Simulation summary

Nb3VTe8 in P-6m2
functional: r2SCAN+rVV10
volume per atom: 27.0 Å^3/atom

NiCu$_{3}$Ti$_{12}$ in No. 139, +2% [110] uniaxial strain
functional: PBEsol
DOS within ~0.4 eV of E$_{F}$: 1.061 states/eV per atom
total energy per atom referenced to zero strain: 2.076 meV atom⁻¹
uniaxial stress σ (positive in tension): 2.096 GPa

Ir$_{9}$FeV$_{2}$ in No. 123
functional: r2SCAN
remark: not the ground state
total magnetic moment per atom: 0.32 Bohr magnetons per atom

ordered PbSe$_{0.75}$Te$_{0.25}$ in No. 47
functional: PBEsol
volume per atom: 29.7 Å^3/atom

C$_{3}$H$_{6}$N$_{10}$O$_{3}$ in No. 1, 8 GPa
functional: r2SCAN+D3(BJ)
remark: doubtful
m$_{e}$*: 4.47 m0

WIr2Co in I4/mmm, spins up-down-up-down
functional: MS1
total magnetic moment per atom: 0.00 Bohr magnetons per atom

Al3PAs2 in I-4m2
functional: SevenNet-0+D3(BJ) (machine-learned potential)
lowest zone-center optical phonon frequency (negative if imaginary): 98.77 cm-1

Al$_{2}$Cd$_{3}$O$_{6}$ in No. 160
functional: MACE-MPA-0 (machine-learned potential)
bulk elastic modulus: 126 GPa